At the RPBE on rescaled r2SCAN geometries level, a free-standing 0.49 nm thick (111) film of Nb3Al in Pm-3n (7 atomic layers, both faces Al-terminated) (remark: not checked against measurements) shows a formation energy per atom relative to the bulk compound at 0 K (chemical potential of excess atoms taken from aluminum metal) of 0.808 eV/atom and a 0 K surface excess energy per nominal area with a metallic Al reservoir for off-stoichiometric atoms of 1.77 J/m2.

At the r²SCAN level, a substrate-free layer, 2.4 nm thick, parallel to the (0001) plane of tantalum disilicide (TaSi2) in P6222 (11-layer slab) (remark: not checked against measurements) shows a formation energy per atom relative to the parent bulk crystal at 0 K of 0.187 eV/atom and an excess energy normalized by the nominal surface area at 0 K of 2.49 J/m2.